Simulation summary

Within PBEsol, CdHgPBr (No. 25) (at 6 GPa) is found to have a theoretical smallest valence-to-conduction band gap at the same k-point of 1.372 eV.
LaYAl2O6 (No. 155) (+2.4% uniaxial strain along [0001]) was studied in revPBE, where its theoretical smallest valence-to-conduction band gap at the same k-point equals 4.675 eV.
Within GW (G0W0 from PBE), Li2SiO3 (No. 36) is found to have a theoretical smallest valence-to-conduction band gap at the same k-point of 8.612 eV.
HfSi5N8 (Pm) (+3.6% biaxial strain in the (001) plane, other dimensions held) was studied in HSE06@PBE, where its theoretical smallest valence-to-conduction band gap at the same k-point equals 4.344 eV.